- In (I4<sub>1</sub>/amd): vdW-DF-cx minimum optical phonon frequency ω<sub>min</sub> at the Γ point (imaginary modes negative) 17.00 cm-1
- Zr2Pd3AlCl2 (I-4m2), at 1 GPa: DFT-LDA electronic DOS in a window of about ±0.2 eV centered on the Fermi energy 0.554 states/eV per atom
- antifluorite K<sub>2</sub>Te: GW (G0W0@LDA) calculated band gap 3.6 eV
- scheelite ZrGeO<sub>4</sub>, [001] axis strained uniaxially by +1.5%: GLLB-SC m<sub>e</sub>* 0.85 m0
- Ge3 Si1 (P-4m2), [001] axis strained uniaxially by +2%: DFT (PBEsol) (remark: without LO-TO splitting) highest Γ-point phonon frequency 393 cm-1
- SnGe2C (P-6m2): r2SCAN meta-GGA calculated band gap 0.0 eV
- 10H-ZnS: r2SCAN meta-GGA calculated band gap 2.7 eV [experiment: ZnS (β, F-43m): band gap 3.54 eV (300 K)]
- Ga3 Li1 (Pm-3m): PET-OMAD-S (machine-learned potential) V/N 16 Å3/atom
- Al1 Ga2 In1 O6 (P-3m1), ε<sub>biax</sub> = +0.75% in the (10-10) plane: r2SCAN meta-GGA calculated band gap 2.5 eV
- Ge5Si3C2 (R3m), -3% biaxial strain in the (0001) plane: DFT (PBEsol) electronic DOS in a window of about ±0.2 eV centered on the Fermi energy 0.179 states/eV per atom, average in-plane stress (tensile positive) -4.824 GPa
- Se2S (C2), -1% biaxial strain in the (001) plane: PBE+D3(BJ) longest Se bond length in the first coordination shell 2.439 angstrom, out-of-plane strain normal to (001) 0.469 %
- Li1 Mg1 Pt1 Sn1 (F-43m): WC (remark: doubtful) average electron speed at the Fermi level 9.688 10⁵ m/s
- ScInN2 (R-3m): PET-MAD-S 1.6 (machine-learned potential) V/N 12 Å3/atom
- Al7 Ge1 K1 Sr1 (P4mm): PET-OMat-S (machine-learned potential) C11 76.15 GPa, C12 30.81 GPa, C13 33.93 GPa, C33 100.1 GPa, C44 -9.07 GPa
- SrC2-II (C2/c): DFT (PBE) bulk modulus B 45 GPa
- Ag1 S2 Y1 (R-3m): RPBE V/N 23 Å3/atom
- Ge1 Si1 W1 (Amm2), [010] axis strained by +2%, remaining dimensions unchanged: r2SCAN meta-GGA calculated band gap 0.0 eV
- O1 S1 Zn2 (Cm): GLLB-SC m<sub>e</sub>* 0.21 m0
- Mo1 N2 Zr1 (P-3m1), at 2.5 GPa: PBE+SOC calculated band gap 0.0 eV
- Fe2 Hf1 (Fd-3m): DFT (PBEsol) E<sub>form</sub> -0.4 eV/atom
- Ge1 Ru2 Si1 (P2<sub>1</sub>), [010] axis strained uniaxially by +1.6%: MACE-MPA-0 (machine-learned potential) V/N 14 Å3/atom
- Al2 O6 Sr1 Zr1 (R32), at 6 GPa: rigid-ion Morse (force field) V/N 10 Å3/atom
- GeSi7C7Sn (P3m1), -1% uniaxial strain along [0001]: DFT-LDA V/N 12 Å3/atom
- Cu1 In1 Pt2 (P4/mmm): DFT (PBEsol) ρ<sub>0λ</sub> within the basal plane 18.65 10⁻¹⁶ Ω m², ρλ figure of merit for c-axis transport 11.61 10⁻¹⁶ Ω m²
- Ga1 O6 Y3 (R3): MACE-MPA-0+D3(BJ) (machine-learned potential) Voigt–Reuss–Hill shear modulus 56.92 GPa, VRH Young's modulus 151.3 GPa, C11 257.3 GPa, C12 139.6 GPa, C13 97.31 GPa, C33 181.4 GPa
- Al2 Si2 Y1 (P-3m1), at 6 GPa: DFT (PBEsol) (remark: without LO-TO splitting) highest Γ-point phonon frequency 415 cm-1
- Au1 In2 Sn2 (Aea2), (001)-plane biaxial strain: +4.5%, cell clamped out of plane: DFT (PBE) (remark: doubtful) electronic DOS in a window of about ±0.2 eV centered on the Fermi energy 0.492 states/eV per atom
- Ca1 O6 Pb1 Sn1 Ti1 (F-43m): rSCAN calculated band gap 3.5 eV
- wurtzite AlP (P6<sub>3</sub>mc), [1-100] axis strained uniaxially by -2%: GFN1-xTB (tight binding) V/N 21 Å3/atom
- F6 Pt1 Zn1 (R-3), constrained to the NiPtF<sub>6</sub> lattice: DFT (PBE) Voigt–Reuss–Hill shear modulus 24.43 GPa, VRH Young's modulus 61.48 GPa, C11 65.62 GPa, C12 13.20 GPa, C13 40.86 GPa
- Al1 As4 B1 Ga2 (Pmm2): rVV10 (remark: without LO-TO splitting) highest Γ-point phonon frequency 614 cm-1
- Al1 Cu1 Ni1 (F-43m), constrained to the PtCuAl lattice: PW91 magnetic moment 0.0 μB per atom